First-principles data

Crystal & Space group & System & Functional & Result \\
\hline
Pb5SnS5Te & P3m1, #156 & (11-20)-plane biaxial strain: -2% & optB88-vdW & density of states within about 0.4 eV of the Fermi level 0.066 states/eV per atom \\
TiAl3Co4 & Im-3m, #229 & - & DFT (r2SCAN) & density of states within about 0.4 eV of the Fermi level 0.585 states/eV per atom; highest zone-centre vibration of the computed cell 390.2 cm⁻¹ \\
BaCaNi2Ru2Ge4 & C222, #21 & - & r2SCAN+rVV10 & density of states within about 0.4 eV of the Fermi level 0.404 states/eV per atom; energy of mixing from CaNiRuGe2 and BaNiRuGe2 in the I-4m2 structure 45.83 meV/atom \\
CaMg5Ge2O2 & Imm2, #44 & - & DFT-PBEsol & density of states within about 0.4 eV of the Fermi level 0.107 states/eV per atom; highest zone-centre vibration of the computed cell 449.9 cm⁻¹; energy of mixing from Ca3GeO and Mg3GeO in the Imma structure 18.91 meV/atom \\